Computed values

Crystal; Space group; System; Method; Remark; Result
WMo4Ge10; Fmmm; (001) surface, 11.7 Å film; HSEsol; -; electronic DOS in a window of about ±0.2 eV centered on the Fermi energy 0.491 states/eV per atom
Ti5Se4; I4/m; Na substituting for Ti (7-fold site), 10% Na; r²SCAN; -; "lattice parameter c 3.581 Å; average bond length at the dopant site (7 nearest neighbors) 2.806 Å; ΔV/V (per-atom volumes) 5.281 %"
MgCd2ZnSe4; P3m1, #156; bismuth on the selenium site (Bi_Se) (next to 3 Mg and 1 Zn), 1 in 16; r²SCAN; doubtful: the moment doesn't fit the electron count, so bands are partly filled on this k-mesh; "net spin magnetic moment per cell 0.778 μB; highest spin magnetic moment among all atomic sites 0.216 μB"
Sr3SnGe2F18; Immm, #71; -; WC; doubtful: it includes the strain energy of another functional's geometry; SrSnF6–SrGeF6 mixing energy (Fm-3m endmembers as reference) 3.729 meV atom⁻¹
GaAl3As2Sb2; P-4m2, #115; neutral gallium self-interstitial (Ga_i), 32-atom cell; r²SCAN; -; maximum host-atom displacement 0.158 Å
InSiTe3; -; neutral In vacancy in a sheet, 30-atom cell, from the pure elements; GGA-PBEsol; doubtful; defect formation energy 2.87 eV
BaPtGa2; R-3m, #166; yttrium on the barium site (Y_Ba), 1 in 8; GGA-PBEsol; -; electronic DOS in a window of about ±0.4 eV centered on the Fermi energy 0.661 states/eV per atom
Sn3Ge5SeTe7; P1, #1; phosphorus on the tellurium site (P_Te) (site 2 of 7), 1 in 14; PET-OMAD-S (machine-learned potential); -; substitution energy 0.49 eV